compound	space group	functional	result
Sc2FeSi2	P4/mbm	hybrid DFT (HSE06)	calculated Eg 0.00 eV
cubic Fe7CoN2	No. 225	r2SCAN + spin-orbit coupling	spin part of the magnetisation 2.23 T
AuSnSb2	Cmmm	r2SCAN+rVV10	ε″ (interband, 3 eV) 5.4; ε″ (interband, 5 eV) 3.2
Ba3NpN4	Pmn21	r2SCAN shifted to the HSE06 gap	calculated onset–gap separation (E_onset − E_gap) 0.58 eV; E_onset (direct absorption, α = 10/μm) 2.75 eV; absorption coefficient at 589 nm from direct transitions 0.38 per μm; ideal solar cell efficiency η (thickness L = 0.5 μm, direct absorption) 14.0 %